Simulation summary

Crystal, System, Functional, Remark, Result
Si-N bond breaking in silicon oxynitride (modeled by the cluster Si(OSiH3)2(NH2)-NHSiH3) by H2O with assistance from H3PO4 in aqueous solution, "3 additional explicit water molecules, 1 M etchant, associative mechanism", r2SCAN-D4/SMD//B3LYP-D4, this method missed its lab check, "Gibbs energy of the reactant complex relative to the separated reactants (25 °C) 3.9 kJ/mol; Gibbs energy of the first transition state relative to the separated reactants (Si-O forms, 25 °C) 14.3 kJ/mol; Gibbs energy of the first intermediate relative to the separated reactants (adduct, 25 °C) -26.7 kJ/mol; Gibbs energy of the second transition state relative to the separated reactants (H transfer, 25 °C) 9.2 kJ/mol; Gibbs energy of the second intermediate relative to the separated reactants (adduct, 25 °C) -20.2 kJ/mol; Gibbs energy of the third transition state relative to the separated reactants (Si-O forms, 25 °C) 7.7 kJ/mol"
HF-mediated In–O bond scission in the In2O3 model cluster In(OH)F(H2O)-OIn(OH)2(H2O) in water, "3 additional explicit H₂O, etchant at 1 mol L⁻¹, path starting with binding of the new group at the metal center", ωB97M-V/C-PCM//B3LYP-D4, "this method missed its lab check; includes the metal's uptake of water; the metal may hold too few waters; forms with a further bridge, which can be much lower, were left out", "Gibbs energy of the reactant complex relative to the separated reactants (25 °C) -74.6 kJ/mol; Gibbs energy of the first transition state relative to the separated reactants (In-F forms, 25 °C) -64.4 kJ/mol; Gibbs energy of the intermediate relative to the separated reactants (with the bond whole and a new group other than water on the metal, 25 °C) -122.8 kJ/mol; Gibbs energy of the second transition state relative to the separated reactants (In-O breaks, 25 °C) -74.2 kJ/mol; Gibbs energy of the product complex relative to the separated reactants (25 °C) -71.5 kJ/mol"
H3PO4-assisted hydrolysis of the Si–N bond in the silicon nitride cluster model Si(NH2)(OH)2-NHSiH3 in aqueous solution, "3 additional explicit water molecules, 1 M etchant, associative mechanism", ωB97M-V/C-PCM//B3LYP-D4, this method missed its lab check, "Gibbs energy of the reactant complex relative to the separated reactants (25 °C) -13.1 kJ/mol; Gibbs energy of the first transition state relative to the separated reactants (Si-O forms, 25 °C) 16.6 kJ/mol; Gibbs energy of the first intermediate relative to the separated reactants (adduct, 25 °C) -7.6 kJ/mol; Gibbs energy of the second transition state relative to the separated reactants (H transfer, 25 °C) 9.5 kJ/mol; Gibbs energy of the second intermediate relative to the separated reactants (adduct, 25 °C) 5.1 kJ/mol; Gibbs energy of the third transition state relative to the separated reactants (H transfer, 25 °C) 6.7 kJ/mol"
"aqueous H2O2 oxidation, with NH3 participating, of the Si–Ge bond in a cluster mimicking SiGe (SiH2(GeH3)-GeH3)", "extra explicit H2O: 3, etchant: 1 M and preassociated, oxidation: multistep", LC-ωPBE-D3(BJ)/SMD//B3LYP-D4, this method missed its lab check, "Gibbs energy of the reactant complex relative to the separated reactants (25 °C) 26.3 kJ/mol; Gibbs energy of the first transition state relative to the separated reactants (Si-O forms, 25 °C) 62.6 kJ/mol; Gibbs energy of the intermediate relative to the separated reactants (adduct, 25 °C) 60.4 kJ/mol; Gibbs energy of the second transition state relative to the separated reactants (Ge-O forms, Si-Ge breaks, O-O breaks and 2 H transfers, 25 °C) 114.0 kJ/mol; Gibbs energy of the product complex relative to the separated reactants (25 °C) -386.1 kJ/mol"